First-principles data

Calculations on ScFe₄Ga₄Al₄ (I4/mmm) with PBEsol yield an electronic mean free path λ at T = 300 K weighted by contribution to the current of 9.3 nm and a conductivity spin polarization (σ_maj − σ_min)/(σ_maj + σ_min) of 31 %.